Simulation summary

formula  symmetry  case  theory  theoretical electronic band gap [eV]
Cu2SiS2Te  Imm2  pressure: 12 GPa  DFT-HSE06  1.58